Calculated properties

Cd2HgZnS4 (P3m1), -1% uniaxial strain along [11-20]
functional: Stillinger-Weber (force field)
average volume per atom: 23.4 Å³ per atom

ordered CdSe0.5Te0.5 (#115)
functional: optB88-vdW
average volume per atom: 33.1 Å³ per atom